{"compound": "polar orthorhombic (Pca21) HfO2 with Al on 6.25% of the cation sites and compensating vacancies on 1.56% of the O sites", "system": "(001) film under -2% biaxial strain, one quasirandom Hf30Al2O63 supercell, lowest of the unconstrained polarization-reversal paths found, 32 f.u. reversed", "method": "DFT (r2SCAN)", "remark": "not checked against measurements; the path passes a structure below both polar states", "switching barrier [meV per formula unit]": 37.0}
{"compound": "YF3(010)", "system": "reaction Y* + 3 F* + PMe3(g) → Y vacancy + YF3(PMe3)(g) at a top Y atom (originally bonded to 8 F), 1.66 nm² supercell", "method": "r2SCAN+rVV10", "remark": "not checked against measurements", "overall reaction energy per atom removed [eV]": 5.31}
{"compound": "aqueous oxidation of the Si-Si bond of SiH(OSiH3)(SiH3)-SiH3 (a cluster model of silicon's native oxide) by H2O2", "system": "with 3 extra water molecules treated explicitly, 1 mol L⁻¹ etchant, oxidation via a multistep mechanism", "method": "LC-ωPBE-D3(BJ)/SMD//B3LYP-D4", "remark": "this method missed its lab check; in ωB97M-V/SMD it lies below a neighboring minimum, so is no barrier from that side", "Gibbs energy of the first transition state relative to the separated reactants (Si-O forms and 2 H transfers, 25 °C) [kJ/mol]": 75.2}
{"compound": "adsorbate layer of OH on NbSi2(10-12) with Si termination", "system": "supercell area of 1.53 nm²", "method": "rev-vdW-DF2", "remark": "not checked against measurements; the surface itself rearranges; at best metastable in rev-vdW-DF2; may be far too high, as forms that rebuild the surface were set aside", "mean formation energy per adsorbate (19.6 per nm², against H2O(g) and H2(g)) [eV]": -0.86}